Simulation summary

compound	space group	functional	result
Na2[B(OH)4]Cl	P4/nmm	evGW0 from r2SCAN	minimum vertical QP gap in eigenvalue-only self-consistent GW with fixed W (evGW0) 9.26 eV
monoclinic sodium bismuth sulfide	C2	r²SCAN	high-frequency dielectric constant ε∞ (r2SCAN) 11.14
orthorhombic IrTa	Pmma	GGA-PBE	magnetic moment 0.00 μB/atom
Li5BrCl4	Cmcm	GGA-PBE	enthalpy of formation -1.79 eV/atom